Computed values

At the LAK on r²SCAN geometries level, an O atom (bonded to 2 In and 1 Ga; 3.22 Å from the defect) at an O vacancy (charge +2; the missing O was bonded to 2 In and 1 Ga; nearest metals In at 2.3 Å, Ga at 2.9 Å, In at 3.0 Å, Ga at 3.7 Å and Ga at 3.8 Å) in InGaZnO4 (amorphous) (remark: such values missed their lab check; a learned potential made the glass) shows a quadrupole coupling C_Q of ¹⁷O of 5.26 MHz.